HSE06 run on Mg2Sr Laves phase, r2SCAN structure finished: mean Fermi velocity = 6.06 ×10⁵ m/s
r²SCAN run on Ge3La2Li2 [Cmcm, No. 63], r2SCAN structure, axes a < c < b finished: mean Fermi velocity = 4.17 ×10⁵ m/s
PBEsol run on InLu2Ni2 [P4/mbm, No. 127], r2SCAN structure finished: mean Fermi velocity = 4.63 ×10⁵ m/s
r²SCAN run on Ga9Rh2 [P2_1/c, No. 14], r2SCAN structure, axes b < a < c finished: mean Fermi velocity = 5.98 ×10⁵ m/s
r2SCAN with spin–orbit coupling run on B2GeMg2Rh5 [P4/mbm, No. 127], r2SCAN structure finished: mean Fermi velocity = 4.83 ×10⁵ m/s
r2SCAN with spin–orbit coupling run on Hf2NiP [P2_1/m, No. 11], r2SCAN structure, axes b < a < c finished: mean Fermi velocity = 3.90 ×10⁵ m/s
HSE06 run on Ti2GaN [P63/mmc], r2SCAN structure finished: mean Fermi velocity = 5.51 ×10⁵ m/s
LAK run on NbPbS2 [P6_3/mmc, No. 194], r2SCAN structure finished: mean Fermi velocity = 9.23 ×10⁵ m/s
r2SCAN with spin–orbit coupling run on Ge2LuNi2 [I4/mmm, No. 139], r2SCAN structure finished: mean Fermi velocity = 5.46 ×10⁵ m/s
PBEsol run on La7Pt3 [P63mc], r2SCAN structure finished: mean Fermi velocity = 1.98 ×10⁵ m/s
r2SCAN with spin–orbit coupling run on hcp Cd [P63/mmc], r2SCAN structure finished: mean Fermi velocity = 15.8 ×10⁵ m/s
PBEsol run on SrZn5 [Pnma], r2SCAN structure, axes b < c < a finished: mean Fermi velocity = 5.58 ×10⁵ m/s
r2SCAN with spin–orbit coupling run on C2Lu2Re [Pnma, No. 62], r2SCAN structure, axes b < a < c finished: mean Fermi velocity = 3.76 ×10⁵ m/s
HSE06 run on Ga3Pd7 [C2/m, No. 12], r2SCAN structure, axes b < c < a finished: mean Fermi velocity = 7.10 ×10⁵ m/s
r²SCAN run on Pt3Ga [P4/mbm], r2SCAN structure finished: mean Fermi velocity = 3.93 ×10⁵ m/s
PBEsol run on rutile platinum dioxide, r2SCAN structure (remark: it has a gap, or nearly one, in some functional, so may be no metal; the lattice has imaginary phonons at 295 K in one or more functionals) finished: mean Fermi velocity = 3.00 ×10⁵ m/s